DFT results

Q: What does r²SCAN give for a pair made of a N vacancy and a C atom occupying a B lattice site in hexagonal boron nitride (at the measured lattice, charge 0, Cs symmetry)?
A: The average C–N bond length over 2 bonds to the defect C is 1.387 Å and the total spin moment m_spin is 0 μB.